At the r2SCAN meta-GGA level, monoclinic LaRuZn₂ in P2₁/m shows a nearest neighbours (La–Ru) of 2.63 Å and a nearest neighbours (Zn–Zn) of 2.63 Å.
According to r2SCAN meta-GGA, monoclinic Gd₄NiO₄Se₄ in C2/m has an electrons per atom (filled shells, O 2p) of 4.9, a band centre from the valence band top (filled shells, O 2p) of -3.93 eV, an electrons per atom (filled shells, Se 4p) of 4.5 and a band centre from the valence band top (filled shells, Se 4p) of -2.69 eV.
According to r2SCAN meta-GGA, orthorhombic Dy₂Al₃Ge₄ in Cmce has a nearest neighbours (Al–Ge) of 2.50 Å and a nearest neighbours (Dy–Ge) of 3.04 Å.
At the HSE06 hybrid DFT level, trigonal EuMn₂P₂ in P3̄m1 shows a calculated least direct gap of 0.85 eV.
According to r2SCAN meta-GGA, tetragonal LaNb₄O₆ in P4/mmm has a wavelength (dip in reflectance) of 400 nm and a reflectance (dip in reflectance) of 31 %.
At the r2SCAN+rVV10 level, orthorhombic SrGdCuTe₂S in Cmcm shows a hole mass (along a) of 0.21 m_e, a hole mass (along b) of 0.54 m_e and a hole mass (along c) of 18 m_e.
According to r2SCAN meta-GGA, Zr2Pd2Al in P4/mbm has a states at the Fermi level of 0.56 per eV per atom.
According to r2SCAN meta-GGA, tetragonal Hf₂ZrNbO in P4/mmm has a states at Fermi level with spin-orbit coupling of 0.52 per eV per atom and a cohesive energy with spin-orbit coupling of 6.46 eV/atom.
At the r2SCAN meta-GGA level, orthorhombic Sn₂GeAsP₂ in Fmm2 (remark: metallic, and in good metals electrons carry most of the heat) shows a bulk over shear modulus of 1.70, a longitudinal sound speed of 4.64 km/s, a transverse sound speed of 2.67 km/s, a mean sound speed of 2.96 km/s, a Debye temperature of 316 K and a minimum lattice thermal conductivity of 0.71 W/(m K).
According to r2SCAN meta-GGA, monoclinic AgGa₃Sn in P2₁/m has a nearest neighbours (Ga–Ga) of 2.54 Å, a nearest neighbours (Ag–Ga) of 2.73 Å and a nearest neighbours (Ga–Sn) of 2.75 Å.
At the r2SCAN meta-GGA level, the 155Gd Mössbauer spectrum of LiGdSe2 in R-3m shows an isomer shift against a source in SmPd3 (Gd) of 0.51 mm/s, a quadrupole coupling (Gd) of 0.66 mm/s, a field gradient Vzz (Gd) of 1.50 ×10²¹ V/m² and a field gradient's asymmetry (Gd) of 0.02.
At the r2SCAN meta-GGA level, La5YIn6 in Immm shows a permittivity at 633 nm (ε1) of -3.7 and a permittivity at 633 nm (ε2) of 22.